Calculated properties

low-density amorphous InGaZnO₄ (4.75 g/cm³), O atom (bonded to 2 In and 1 Zn at 1.94 to 2.09 Å), defect-free, melt-quenched sample 5; r2SCAN with semicore states (remark: such values missed their lab check; a learned potential made the glass); electric quadrupole coupling constant C_Q of the O-17 nucleus 4.08 MHz